Relaxed structures from a DFT study of the ligand transfer F* + B(NMe2)3 → NMe2* + BF(NMe2)2, which hands NMe2 to a top Li atom (originally bonded to 5 F) on LiF(100)

They can include metastable forms and reference structures, such as a clean host or a free molecule. Learned potentials proposed many of the starting structures, and made any amorphous part.

A slab (BC6F75H18Li75N3), relaxed in r2SCAN+rVV10 with the first 60 atoms held:
178
Lattice="11.5842 0 0 -5.4514 10.2214 0 0 0 27.5" pbc="T T F"
F 0 0 6
F 2.726 0.682 6
F 5.452 1.363 6
F 8.177 2.044 6
F -0.681 2.726 6
F 2.045 3.407 6
F 4.77 4.088 6
F 7.496 4.77 6
F -1.363 5.451 6
F 1.363 6.133 6
F 4.089 6.814 6
F 6.814 7.496 6
F -2.044 8.177 6
F 0.682 8.859 6
F 3.407 9.54 6
Li 7.155 0.34 6.057
Li 9.881 1.022 6.057
Li 1.022 1.703 6.057
Li 3.748 2.385 6.057
Li 6.473 3.066 6.057
Li 9.199 3.748 6.058
Li 0.341 4.429 6.057
Li 3.066 5.111 6.057
Li 5.792 5.792 6.057
Li -3.066 6.473 6.057
Li -0.341 7.155 6.058
Li 2.385 7.836 6.057
Li 5.111 8.518 6.057
Li -3.748 9.199 6.057
Li -1.022 9.881 6.058
Li 0 0 7.998
F 7.155 0.341 8.009
Li 2.725 0.681 7.998
F 9.881 1.022 8.008
Li 5.451 1.363 7.999
F 1.023 1.704 8.008
Li 8.177 2.044 7.998
F 3.748 2.385 8.009
Li -0.682 2.725 7.998
F 6.474 3.067 8.008
Li 2.044 3.407 7.998
F 9.2 3.748 8.008
Li 4.77 4.088 7.998
F 0.341 4.429 8.008
Li 7.495 4.77 7.998
F 3.067 5.111 8.009
Li -1.363 5.451 7.998
F 5.793 5.792 8.008
Li 1.363 6.133 7.998
F -3.066 6.474 8.008
Li 4.088 6.814 7.998
F -0.34 7.155 8.008
Li 6.814 7.495 7.998
F 2.385 7.837 8.009
Li -2.045 8.177 7.998
F 5.111 8.518 8.008
Li 0.681 8.858 7.998
F -3.747 9.199 8.008
Li 3.407 9.54 7.998
F -1.022 9.881 8.008
F 0 0 9.993
Li 7.155 0.34 9.993
F 2.726 0.681 9.994
Li 9.88 1.022 9.992
F 5.451 1.362 9.993
Li 1.023 1.703 9.992
F 8.176 2.044 9.993
Li 3.748 2.385 9.993
F -0.681 2.727 9.992
Li 6.473 3.066 9.992
F 2.045 3.408 9.994
Li 9.199 3.748 9.993
F 4.77 4.088 9.994
Li 0.341 4.43 9.992
F 7.496 4.77 9.994
Li 3.068 5.112 9.993
F -1.362 5.452 9.994
Li 5.792 5.792 9.994
F 1.363 6.134 9.994
Li -3.066 6.474 9.993
F 4.089 6.815 9.994
Li -0.34 7.156 9.993
F 6.815 7.496 9.993
Li 2.386 7.836 9.995
F -2.043 8.177 9.994
Li 5.112 8.517 9.995
F 0.682 8.858 9.995
Li -3.748 9.198 9.994
F 3.407 9.54 9.995
Li -1.022 9.88 9.995
F 7.154 0.341 11.981
Li 2.724 0.679 11.989
F 9.879 1.026 11.973
Li 5.451 1.362 11.99
F 1.023 1.706 11.976
Li 8.176 2.044 11.986
F 3.747 2.382 11.978
Li -0.681 2.726 11.984
F 6.474 3.065 11.978
Li 2.045 3.409 11.985
F 9.2 3.748 11.977
Li 4.771 4.09 11.988
F 0.341 4.429 11.978
Li 7.495 4.772 11.989
F 3.065 5.11 11.976
Li -1.362 5.452 11.987
F 5.794 5.789 11.978
Li 1.364 6.134 11.989
F -3.063 6.474 11.979
Li 4.093 6.817 11.994
F -0.34 7.156 11.981
Li 6.812 7.496 11.992
F 2.386 7.838 11.983
Li -2.044 8.177 11.989
F 5.111 8.518 11.981
Li 0.684 8.858 11.993
F -3.746 9.2 11.978
Li 3.411 9.539 11.99
F -1.022 9.879 11.982
Li 6.131 10.219 11.988
Li 7.155 0.343 13.93
Li 9.88 1.026 13.919
Li 1.022 1.709 13.92
Li 3.746 2.384 13.927
Li 6.471 3.066 13.923
Li 9.201 3.747 13.927
Li 0.341 4.428 13.929
Li 3.069 5.113 13.923
Li 5.793 5.797 13.943
Li -3.068 6.471 13.926
Li -0.34 7.155 13.931
Li 2.394 7.837 13.938
Li -3.749 9.195 13.93
Li -1.022 9.88 13.935
F 11.577 0.01 13.969
F 2.722 0.68 13.993
F 5.45 1.362 13.991
F 8.176 2.047 13.992
F -0.681 2.727 13.99
F 2.044 3.407 13.993
F 4.765 4.082 13.977
F 7.501 4.769 13.984
F -1.362 5.451 13.993
F 1.361 6.127 13.986
F 4.092 6.809 13.982
F 6.818 7.491 13.974
F -2.045 8.176 13.998
Li 5.117 8.512 13.958
F 0.684 8.859 13.998
F 3.412 9.552 13.987
H 2.138 7.2 16.157
H 3.251 8.589 16.179
H -4.641 9.815 16.177
H 6.637 4.509 16.369
H 4.904 4.855 16.437
H -4.123 8.13 16.372
C 2.777 7.827 16.796
C -4.585 8.975 16.88
C 5.822 4.85 17.022
H 10.168 0.278 17.091
N 5.671 8.623 17.333
B 5.184 7.272 17.439
H 2.689 5.188 17.514
H 8.227 6.081 17.532
N 6.107 6.172 17.532
N 3.768 7.015 17.459
H 2.105 8.331 17.508
H -3.931 9.289 17.707
H 5.717 4.104 17.825
C 4.962 9.764 17.871
C 3.177 5.913 18.183
C 7.378 6.238 18.214
H 4.038 9.449 18.35
H 11.025 0.059 18.622
H 7.502 7.202 18.701
H 3.933 5.389 18.764
H 2.407 6.276 18.877
H 7.44 5.46 18.987

A slab (BC6F75H18Li75N3), relaxed in r2SCAN+rVV10 with the first 60 atoms held:
178
Lattice="11.5842 0 0 -5.4514 10.2214 0 0 0 27.5" pbc="T T F"
F 0 0 6
F 2.726 0.682 6
F 5.452 1.363 6
F 8.177 2.044 6
F -0.681 2.726 6
F 2.045 3.407 6
F 4.77 4.088 6
F 7.496 4.77 6
F -1.363 5.451 6
F 1.363 6.133 6
F 4.089 6.814 6
F 6.814 7.496 6
F -2.044 8.177 6
F 0.682 8.859 6
F 3.407 9.54 6
Li 7.155 0.34 6.057
Li 9.881 1.022 6.057
Li 1.022 1.703 6.057
Li 3.748 2.385 6.057
Li 6.473 3.066 6.057
Li 9.199 3.748 6.058
Li 0.341 4.429 6.057
Li 3.066 5.111 6.057
Li 5.792 5.792 6.057
Li -3.066 6.473 6.057
Li -0.341 7.155 6.058
Li 2.385 7.836 6.057
Li 5.111 8.518 6.057
Li -3.748 9.199 6.057
Li -1.022 9.881 6.058
Li 0 0 7.998
F 7.155 0.341 8.009
Li 2.725 0.681 7.998
F 9.881 1.022 8.008
Li 5.451 1.363 7.999
F 1.023 1.704 8.008
Li 8.177 2.044 7.998
F 3.748 2.385 8.009
Li -0.682 2.725 7.998
F 6.474 3.067 8.008
Li 2.044 3.407 7.998
F 9.2 3.748 8.008
Li 4.77 4.088 7.998
F 0.341 4.429 8.008
Li 7.495 4.77 7.998
F 3.067 5.111 8.009
Li -1.363 5.451 7.998
F 5.793 5.792 8.008
Li 1.363 6.133 7.998
F -3.066 6.474 8.008
Li 4.088 6.814 7.998
F -0.34 7.155 8.008
Li 6.814 7.495 7.998
F 2.385 7.837 8.009
Li -2.045 8.177 7.998
F 5.111 8.518 8.008
Li 0.681 8.858 7.998
F -3.747 9.199 8.008
Li 3.407 9.54 7.998
F -1.022 9.881 8.008
F 0 -0.001 9.993
Li 7.156 0.341 9.994
F 2.725 0.681 9.992
Li 9.88 1.022 9.993
F 5.452 1.363 9.993
Li 1.022 1.703 9.992
F 8.177 2.044 9.993
Li 3.748 2.385 9.993
F -0.681 2.726 9.993
Li 6.474 3.067 9.995
F 2.044 3.408 9.992
Li 9.199 3.748 9.993
F 4.77 4.089 9.994
Li 0.341 4.43 9.993
F 7.496 4.77 9.993
Li 3.067 5.111 9.995
F -1.362 5.452 9.993
Li 5.793 5.791 9.995
F 1.364 6.134 9.994
Li -3.067 6.472 9.993
F 4.089 6.814 9.995
Li -0.34 7.155 9.993
F 6.814 7.496 9.994
Li 2.386 7.836 9.994
F -2.044 8.177 9.993
Li 5.11 8.517 9.994
F 0.682 8.858 9.994
Li -3.748 9.199 9.992
F 3.407 9.539 9.994
Li -1.022 9.881 9.993
Li 0 -0.001 11.988
F 7.156 0.339 11.979
Li 2.725 0.681 11.984
F 9.882 1.02 11.976
Li 5.454 1.368 11.988
F 1.022 1.703 11.977
Li 8.175 2.048 11.99
F 3.743 2.384 11.972
Li -0.683 2.726 11.987
F 6.475 3.066 11.98
Li 2.044 3.408 11.986
F 9.202 3.748 11.977
Li 4.775 4.085 11.991
F 0.342 4.43 11.977
Li 7.496 4.764 11.993
F 3.066 5.111 11.98
Li -1.364 5.45 11.988
F 5.793 5.792 11.982
Li 1.363 6.134 11.989
F -3.066 6.475 11.977
Li 4.09 6.812 11.994
F -0.339 7.157 11.978
Li 6.814 7.494 11.989
F 2.386 7.837 11.983
Li -2.045 8.176 11.987
F 5.11 8.517 11.982
Li 0.682 8.86 11.989
F -3.748 9.2 11.978
Li 3.407 9.54 11.99
F -1.024 9.879 11.975
Li 7.159 0.342 13.931
Li 9.883 1.022 13.923
Li 1.023 1.703 13.928
Li 3.743 2.383 13.918
Li 9.196 3.746 13.947
Li 0.342 4.432 13.925
Li 3.064 5.111 13.93
Li 5.798 5.785 13.937
Li -3.067 6.473 13.925
Li -0.34 7.157 13.929
Li 2.386 7.837 13.936
Li 5.111 8.517 13.933
Li -3.748 9.201 13.93
Li -1.027 9.879 13.92
F 0 0.001 13.993
F 2.724 0.681 13.99
F 5.439 1.365 13.969
F 8.184 2.042 13.977
F -0.678 2.722 13.984
Li 6.481 3.061 13.967
F 2.04 3.407 13.992
F 4.762 4.077 13.981
F 7.501 4.771 13.984
F -1.359 5.459 13.979
F 1.363 6.134 13.992
F 4.09 6.811 13.997
F 6.819 7.501 13.988
F -2.044 8.178 13.993
F 0.68 8.863 13.995
F 3.408 9.541 13.998
H 6.176 0.801 16.169
H 5.492 4.667 16.161
H 6.195 6.303 16.152
H 7.9 1.167 16.371
H -0.911 3.545 16.371
H -2.014 4.927 16.43
C 5.94 5.439 16.784
C 6.934 1.166 16.872
H 4.499 2.446 17.021
C -1.584 4.121 17.022
N 6.597 2.504 17.31
B 7.555 3.57 17.433
N 7.123 4.942 17.444
H 5.18 5.792 17.498
H -3.345 6.746 17.497
H 10.03 1.439 17.606
N 8.959 3.271 17.55
H 6.971 0.45 17.706
C 5.244 2.583 17.817
H -0.966 4.568 17.815
C 7.823 5.979 18.167
C 9.486 2.132 18.265
H 5.069 3.546 18.292
H 5.065 1.799 18.565
H 8.685 1.582 18.755
H -2.948 5.554 18.751
H 7.14 6.492 18.858
H 10.192 2.459 19.041

A slab (C2F74H6Li75N), relaxed in r2SCAN+rVV10 with the first 60 atoms held:
158
Lattice="11.5842 0 0 -5.4514 10.2214 0 0 0 27.5" pbc="T T F"
F 0 0 6
F 2.726 0.682 6
F 5.452 1.363 6
F 8.177 2.044 6
F -0.681 2.726 6
F 2.045 3.407 6
F 4.77 4.088 6
F 7.496 4.77 6
F -1.363 5.451 6
F 1.363 6.133 6
F 4.089 6.814 6
F 6.814 7.496 6
F -2.044 8.177 6
F 0.682 8.859 6
F 3.407 9.54 6
Li 7.155 0.34 6.057
Li 9.881 1.022 6.057
Li 1.022 1.703 6.057
Li 3.748 2.385 6.057
Li 6.473 3.066 6.057
Li 9.199 3.748 6.058
Li 0.341 4.429 6.057
Li 3.066 5.111 6.057
Li 5.792 5.792 6.057
Li -3.066 6.473 6.057
Li -0.341 7.155 6.058
Li 2.385 7.836 6.057
Li 5.111 8.518 6.057
Li -3.748 9.199 6.057
Li -1.022 9.881 6.058
Li 0 0 7.998
F 7.155 0.341 8.009
Li 2.725 0.681 7.998
F 9.881 1.022 8.008
Li 5.451 1.363 7.999
F 1.023 1.704 8.008
Li 8.177 2.044 7.998
F 3.748 2.385 8.009
Li -0.682 2.725 7.998
F 6.474 3.067 8.008
Li 2.044 3.407 7.998
F 9.2 3.748 8.008
Li 4.77 4.088 7.998
F 0.341 4.429 8.008
Li 7.495 4.77 7.998
F 3.067 5.111 8.009
Li -1.363 5.451 7.998
F 5.793 5.792 8.008
Li 1.363 6.133 7.998
F -3.066 6.474 8.008
Li 4.088 6.814 7.998
F -0.34 7.155 8.008
Li 6.814 7.495 7.998
F 2.385 7.837 8.009
Li -2.045 8.177 7.998
F 5.111 8.518 8.008
Li 0.681 8.858 7.998
F -3.747 9.199 8.008
Li 3.407 9.54 7.998
F -1.022 9.881 8.008
F 4.078 6.82 9.948
F 11.579 -0.001 9.995
Li 7.154 0.352 9.994
F 2.72 0.679 9.995
Li 9.874 1.029 9.996
F 5.452 1.361 9.998
Li 1.023 1.701 9.985
F 8.175 2.042 10.003
Li 3.758 2.389 10.003
F -0.681 2.726 9.997
Li 6.471 3.081 10.009
F 2.046 3.412 9.995
Li 9.189 3.758 10.01
F 4.763 4.087 9.988
Li 0.336 4.434 10
F 7.502 4.768 9.994
Li 3.073 5.09 9.975
F -1.355 5.455 10.004
Li 5.822 5.777 9.982
F 1.376 6.134 10.001
Li -3.076 6.471 10.019
Li -0.346 7.149 10.002
F 6.812 7.501 9.989
Li 2.376 7.842 9.974
F -2.041 8.174 10.004
Li 5.132 8.525 9.978
F 0.686 8.857 9.998
Li -3.75 9.18 10.008
F 3.405 9.536 9.994
Li -1.035 9.883 9.994
Li 4.141 6.792 11.792
F 5.758 5.808 11.91
Li 0.021 0.016 11.961
F 7.158 0.323 11.992
Li 2.719 0.668 11.993
F 9.875 1.005 11.99
Li 5.437 1.378 11.989
F 1.016 1.703 11.963
Li 8.169 2.063 12.004
F 3.734 2.388 11.984
Li -0.688 2.734 11.988
F 6.459 3.064 11.993
Li 2.038 3.375 11.961
F 9.213 3.742 11.988
F 0.373 4.437 11.99
F 3.095 5.139 12.018
Li -1.378 5.459 12.013
Li 1.388 6.129 11.992
F -3.062 6.475 12.006
F -0.3 7.16 11.996
F 2.427 7.818 12.005
Li -2.074 8.156 12.011
F 5.075 8.504 11.99
Li 0.643 8.883 11.957
F -3.768 9.193 12.001
Li 3.406 9.537 11.973
F -1.029 9.888 11.97
Li 4.808 4.14 12.064
Li 7.465 4.824 12.072
Li 6.801 7.424 12.086
Li 7.115 0.391 13.941
Li 9.883 1.08 13.941
Li 1.019 1.694 13.933
Li 3.747 2.339 13.947
Li 0.318 4.384 13.948
Li 2.99 4.877 13.925
Li -0.335 7.179 13.943
Li 2.2 7.965 13.897
Li 5.211 8.747 13.89
Li -1.048 9.89 13.941
F 0.001 0.079 13.984
F 2.721 0.673 13.987
F 5.441 1.363 13.986
F 8.184 1.984 13.995
F -0.698 2.733 13.983
Li 6.423 3.105 13.95
F 1.985 3.357 13.986
Li 9.196 3.743 13.968
F 4.667 4.051 14.049
F 7.532 4.667 13.976
F -1.24 5.463 13.979
F 1.564 6.184 14.037
F 6.617 7.578 14.01
F -2.012 8.198 13.963
F 0.648 8.893 13.985
Li -3.724 9.171 13.991
F 3.436 9.396 14.027
Li -2.801 6.486 14.303
Li 6.657 5.961 14.978
N 8.071 6.389 16.178
H 8.723 4.408 16.437
H -3.981 8.429 16.359
C -2.768 5.397 16.909
C -3.391 7.648 16.862
H -2.344 8.025 16.92
H -1.678 5.617 16.976
H -3.747 7.623 17.911
H 8.482 5.272 17.958
